Calculated properties

Formula & Symmetry & Case & Theory & Result \\
\hline
CrZr$_{2}$N & #194 & - & PBEsol & density of states N(E) averaged over approximately E$_{F}$ ± 0.2 eV 0.610 states/eV per atom; spin polarisation of the electronic states near the Fermi level -0.73 %; largest atomic spin magnetic moment 2.254 Bohr magnetons \\
MoReSSe$_{3}$ & #156 & - & LDA & density of states N(E) averaged over approximately E$_{F}$ ± 0.2 eV 0.574 states/eV per atom; largest atomic spin magnetic moment 0.000 Bohr magnetons \\
MgSiPAs & #160 & (0001) biaxial strain, ε = -1.5% & LAK & density of states N(E) averaged over approximately E$_{F}$ ± 0.2 eV 0.186 states/eV per atom; average band velocity magnitude at E$_{F}$ 2.756 10⁵ m/s; energy relative to the unstrained structure 4.286 meV per atom; average in-plane stress (tensile positive) -1.974 GPa \\
Nb$_{2}$TaZrN$_{4}$ & #25 & - & PBE & density of states N(E) averaged over approximately E$_{F}$ ± 0.2 eV 0.355 states/eV per atom \\